DFT results

formula, symmetry, case, theory, remark, surface formation energy [J/m2]
(110)-oriented MgTaPt2 surface, "P4/mmm, tetragonal", 8.1 Å film, PBEsol, -, 2.18
(11-20)-oriented Cu2Al3 surface, "P-3m1, trigonal", 6.1 Å film, HISS, doubtful: it includes the strain energy of another functional's geometry, 1.06
(100)-oriented CdHgOSe surface, "Pca2_1, orthorhombic", 16.7 Å film, GAM, doubtful: it includes the strain energy of another functional's geometry, 0.26
(010)-oriented TaCo6Al5 surface, "Cmmm, orthorhombic", 18.3 Å film, EAM (force field), -, 1.17